compound, space group, case, method, remark, substitution energy [eV]
3R-gallium(II) selenide, -, "substitutional hafnium on the gallium site (site 2 of 2), 1 in 14", HSE06+D3(BJ), doubtful: it includes the strain energy of another functional's geometry, 1.20
stannite Cu2HgSnSe4, "I-42m, #121", "substitutional chromium on the copper site, 1 in 8", r²SCAN+rVV10, doubtful: it includes the strain energy of another functional's geometry, 0.21
Cu2HgSiSeTe3, "Cm, #8", "substitutional indium on the mercury site, 1 in 4", optPBE-vdW, doubtful: it includes the strain energy of another functional's geometry, -0.16
InAl4PAs4, R3m, "Se substituting for As (site 3 of 4), 1 in 16", DFT-LDA, doubtful: it includes the strain energy of another functional's geometry, 0.24
Cu2ZnSnS4, I-4, "Sc substituting for Cu (site 1 of 2), 1 in 8", PET-OMAD-S (machine-learned potential), -, -1.67
WTi2VC4, P-1, "Cr substituting for W, 1 in 4", PET-OMat-S (machine-learned potential), -, 0.39
BaIn2O4, P21/m, "Si substituting for In (site 1 of 2), 1 in 8", WC, doubtful: it includes the strain energy of another functional's geometry, -0.89
Rb2CrH5, P4/mmm, "Co substituting for Cr, 1 in 4", MACE-MPA-0 (machine-learned potential), not the ground state, -0.06
Ta15W, "Pm-3m, #221", "substitutional zirconium on the tantalum site (site 1 of 4), 1 in 30", OFR2, doubtful: it includes the strain energy of another functional's geometry, 0.44
Y2FeZnC, "P4/mmm, #123", "substitutional cobalt on the iron site, 1 in 6", r2SCAN meta-GGA, -, -0.54
hcp Ru, P63/mmc, "Fe substituting for Ru, 1 in 36", MACE-MPA-0 (machine-learned potential), -, 0.30
Hf2ZrRhAu2Al3, "Amm2, #38", "substitutional tantalum on the zirconium site, 1 in 4", rMS-RPBEl, doubtful: it includes the strain energy of another functional's geometry, 1.45
kesterite CZGS, -, "substitutional rhenium on the copper site (site 1 of 2), 1 in 10", BEEF-vdW, doubtful: it includes the strain energy of another functional's geometry, 3.46
Cu3Au-type TiPt3, -, "substitutional iron on the titanium site, 1 in 8", PET-OMat-S (machine-learned potential), -, 2.42
WC-type molybdenum mononitride, "P-6m2, #187", "substitutional magnesium on the molybdenum site, 1 in 27", HSE06 hybrid DFT, doubtful, -2.06
Ge11Si5, "P1, #1", "substitutional carbon on the germanium site (site 1 of 11), 1 in 44", r2SCAN meta-GGA, -, 2.00
In4Ga4P3As5, "Pm, #6", "substitutional bismuth on the arsenic site (site 3 of 5), 1 in 10", r²SCAN+SOC, -, 1.37
Ba5Pt2In, "Fmmm, #69", "substitutional germanium on the indium site, 1 in 4", optB88-vdW, doubtful: it includes the strain energy of another functional's geometry, -0.28
MgCd3Hg2Te6, "P1, #1", "substitutional zinc on the mercury site (site 1 of 2), 1 in 4", HSE06 hybrid DFT, doubtful: it includes the strain energy of another functional's geometry, -0.60
CaPd2Sn, "P63/mmc, #194", "substitutional lead on the tin site, 1 in 8", SevenNet-l3i5 (machine-learned potential), -, 0.73
ScMn6Sn6, "P6/mmm, #191", "substitutional indium on the tin site (site 3 of 3), 1 in 18", r2SCAN meta-GGA, doubtful, 0.16
Ba2YPdO6, "Fm-3m, #225", "substitutional zirconium on the yttrium site, 1 in 4", GGA-PBEsol, -, -1.98
Hf2ZrAl, "P4/mmm, #123", "substitutional silicon on the aluminum site, 1 in 8", r²SCAN+SOC, -, -0.13
CsBeBr3, "R3m, #160", "substitutional chlorine on the bromine site, 1 in 27", r²SCAN+D3(BJ)-ATM, -, -0.46